Simulation summary

Formula & Functional & Crystallographic density Dx [g cm⁻³] & Formation energy with respect to competing phases [meV per atom] & E_coh [eV per atom] & measured \\
\hline
cubic lithium bismuthide & DFT (PBE) & 5.02 & -62 & 2.38 & density 5.06 g/cm³ (Fm-3m) \\